crystal  theory  remark  valence band maximum relative to vacuum [eV]  E_CBM − E_vac [eV]
fluorinated α-Al2O3(1-102), with 8.2 terminal F and 8.2 bridging F per nm²  r2SCAN+rVV10  the surface is metastable, as it has a lower form; a thin slab's edges, which may be those of its other face  -11.26  -4.97